- CaSc2SnO6 (R3), in the CaY2SnO6 lattice: DFT (r2SCAN) (remark: without LO-TO splitting) ω_max(Γ) 572 cm^-1
- VZn5 (Cmmm): DFT-PBEsol (remark: without LO-TO splitting) ω_max(Γ) 266 cm^-1
- W3VCN (Imm2), (010)-plane biaxial strain: +3%, cell clamped out of plane: DFT-PBEsol (remark: without LO-TO splitting) ω_max(Γ) 697 cm^-1
- Sr4AuGa (P4/mmm): DFT-PBEsol (remark: without LO-TO splitting) ω_max(Γ) 122 cm^-1
- TiCuZnAl (Pmmm): DFT (r2SCAN) (remark: without LO-TO splitting) ω_max(Γ) 374 cm^-1
- Sn5SSe2Te2 (I4mm): DFT-PBEsol (remark: without LO-TO splitting) ω_max(Γ) 193 cm^-1
- pyrochlore Cd2Ta2O7: DFT (r2SCAN) (remark: without LO-TO splitting) ω_max(Γ) 922 cm^-1
- Rb4HClBr2 (P2/m): hybrid DFT (HSE06) (remark: without LO-TO splitting) ω_max(Γ) 448 cm^-1
- In2B3P3As2 (R3m): DFT-PBEsol (remark: without LO-TO splitting) ω_max(Γ) 800 cm^-1
- HfNbZn2 (Fm-3m): WC (remark: without LO-TO splitting) ω_max(Γ) 209 cm^-1
- ordered PtSi0.75Ge0.25 (Pm), -2% [001] uniaxial strain: DFT (r2SCAN) (remark: without LO-TO splitting) ω_max(Γ) 407 cm^-1
- ordered Ge0.5Si0.5C (P-6m2), pressurized to 1.5 GPa: rev-vdW-DF2 (remark: without LO-TO splitting) ω_max(Γ) 922 cm^-1